Simulation summary

Formula, Case, Method, Remark, Result
cyclo[CH(SiI)CHCHCHCH]* → cyclo[CH(Si)CHCHCHCH]* + I* on C54-type TiSi2(111) with Si termination, -, optB88-vdW//rev-vdW-DF2, not checked against measurements, Δ_rE for separately adsorbed species -0.07 eV
"OH/NH-covered β-Si3N4(0001), with 6.0 OH nm⁻² and 6.0 NH nm⁻²", "reaction O-H* + HfCp(OMe)3 → O-Hf(C5H5)(OMe)2* + MeOH (HfCp(OMe)3 = (cyclopentadienyl)trimethoxohafnium), A = 1.50 nm² per cell", r²SCAN+rVV10, not checked against measurements; the slab has a lower form, ΔE_rxn (separated reactants → adsorbed products) -1.66 eV; ΔE_rxn (separated reactants → separated products) -0.94 eV; E_des of the gaseous product 0.72 eV